First-principles data

We ran DFT-LDA on PbTiO₃ (lead titanate) (Pm-3m) and found that its lattice parameter a is 3.882 Å, its density is 8.601 g cm⁻³ and its nearest-neighbor distance averaged over all atoms is 2.102 Å. As measured, it has a = 3.961 Å (cubic perovskite). As measured, PbTiO3 (tetragonal, P4mm) has a density of 7.94 g/cm³ (calculated from crystal structure).